ordered Ge$_{0.4}$Si$_{0.6}$O$_2$ (C2) by DFT (PBE) (remark: doubtful: it relaxed to a cell whose proportions differ from the given one's by over 8%) => hole effective mass m$_h$* harmonically averaged over directions 2.100 m_0
FePI (Pmn2$_1$) by revPBE (remark: doubtful: the gap is so narrow that the bands may be inverted) => hole effective mass m$_h$* harmonically averaged over directions 0.535 m_0
MgCdSn$_2$O$_6$ (magnesium cadmium tin oxide) (R3), shear strain of +3.6% between the [11$\bar{2}$0] and [0001] directions by PBE+D3(BJ) (remark: doubtful) => hole effective mass m$_h$* harmonically averaged over directions 2.253 m_0
α-Sr$_3$P$_2$O$_8$ (R$\bar{3}$m), -1% [11$\bar{2}$0] uniaxial strain by LAK => hole effective mass m$_h$* harmonically averaged over directions 2.136 m_0, strain energy 0.647 meV per atom, uniaxial normal stress (compression negative) -1.300 GPa
YCl$_3$ (yttrium(III) chloride), nanosheet by DFT (PBE) => hole effective mass m$_h$* harmonically averaged over directions 1.584 m_0
CuMgHBr$_2$ (P2/m) by DFT (PBEsol) => hole effective mass m$_h$* harmonically averaged over directions 1.124 m_0
Mg$_2$CdO$_3$ (magnesium cadmium oxide) (Immm) by DFT (PBEsol) => hole effective mass m$_h$* harmonically averaged over directions 1.181 m_0
ordered SnS$_{0.5}$Se$_{1.5}$ (P$\bar{3}$m1), ε$_{biax}$ = +0.5% in the (0001) plane by r²SCAN+D3(BJ) => hole effective mass m$_h$* harmonically averaged over directions 0.662 m_0, strain energy 0.527 meV per atom, mean in-plane stress (negative in compression) 0.682 GPa
TaVO$_5$ (tantalum vanadium oxide) (Pmc2$_1$) by DFT (PBEsol) (remark: doubtful: it relaxed to a cell whose proportions differ from the given one's by over 8%) => hole effective mass m$_h$* harmonically averaged over directions 3.750 m_0
CrOI, nanosheet by DFT (r2SCAN) (remark: not the ground state; doubtful) => hole effective mass m$_h$* harmonically averaged over directions 0.660 m_0
GeTe (germanium monotelluride), nanosheet by r²SCAN+rVV10 => hole effective mass m$_h$* harmonically averaged over directions 0.062 m_0
ordered Mg$_{0.5}$Zn$_{0.5}$O (Pm), ε$_{biax}$ = +2% in the (010) plane by AM05 => hole effective mass m$_h$* harmonically averaged over directions 0.909 m_0
SiO$_2$ (silicon dioxide) (Fddd), ε$_{biax}$ = +1% in the (001) plane by DFT (PBEsol) => hole effective mass m$_h$* harmonically averaged over directions 2.312 m_0, strain energy 0.987 meV per atom, mean in-plane stress (negative in compression) 1.310 GPa
LaTaN$_2$O (Fmmm), +2% [010] uniaxial strain by DFT (PBE) (remark: doubtful) => hole effective mass m$_h$* harmonically averaged over directions 2.131 m_0
La2YAl3O9 (P4/mmm), +1.5% biaxial strain in the (001) plane, other dimensions held by DFT (r2SCAN) (remark: doubtful) => hole effective mass m$_h$* harmonically averaged over directions 0.946 m_0
CsRbFCl (P4mm) by vdW-DF-cx (remark: doubtful) => hole effective mass m$_h$* harmonically averaged over directions 3.402 m_0